crystal & space group & system & functional & result & experimental value \\
\hline
rock-salt YN & Fm-3m & - & HSE06 & computed band gap 1.08 eV & band gap 1.5 eV \\
NbTiO$_4$ & - & film, in (010) orientation,, ~10 Å slab cut parallel to the {110} planes of the tetragonal parent structure & LDA & computed band gap 0.00 eV & - \\
Hf2SnSiO8 & I-4m2 & neutral Hf vacancy (4-fold site), 24-atom cell & PBEsol & mean outward shift of the defect site's first shell of neighbours -0.008 Å; largest shift of a host atom 0.261 Å & - \\
Ga$_2$In$_2$STe$_3$ & P3m1 & Pb substituting for In (next to 1 In and 3 Te), sublattice concentration 1/8 & HSE06 & computed gap between filled and empty levels 0.000 eV & - \\